RPBE ΔSCF on r2SCAN+rVV10 geometries run on bare Mo(110), surface Mo atom (bonded to 10 Mo, and to Ga of the adsorbate; level with the adsorbate-free surface's top heavy atom; one of 3 alike) beside reacted GaMe3 (split into CH3Ga (on Mo) and 2 × CH3 (on Mo)), coverage 0.89 per nm² (remark: its lab check passed, but had no case like this; other products may be lower) finished: binding energy of the Mo 3d5/2 photoemission line (zero at the Fermi level, calibrated using one measured line) = 227.58 eV, ΔEB(Mo 3d5/2) relative to the substrate line = -0.32 eV